DFT results

Crystal  Symmetry  Functional  Result
Bi3SbO7  P-1  HSE06 with independent particles  Abbe number on HSE06's bands 22.1; electronic permittivity by independent particles on HSE06's bands 4.82; absorption coefficient at 248 nm on HSE06's bands 25.27 per μm
K2VF5  P4/mmm, no. 123  HSE06 with independent particles  Abbe number on HSE06's bands 74.7; electronic permittivity by independent particles on HSE06's bands 1.97; absorption coefficient at 193 nm on HSE06's bands 0.67 per μm
Sr2TmTaO6  Imm2, no. 44  HSE06 with independent particles  Abbe number on HSE06's bands 39.5; electronic permittivity by independent particles on HSE06's bands 3.67; absorption coefficient at 193 nm on HSE06's bands 26.70 per μm
Rb2VF5  P4/mmm, no. 123  HSE06 with independent particles  Abbe number on HSE06's bands 77.2; electronic permittivity by independent particles on HSE06's bands 2.02; absorption coefficient at 193 nm on HSE06's bands 0.62 per μm
Tl2PdF5  P4/mmm  HSE06 with independent particles  Abbe number on HSE06's bands 3.5; electronic permittivity by independent particles on HSE06's bands 3.51; absorption coefficient at 193 nm on HSE06's bands 48.83 per μm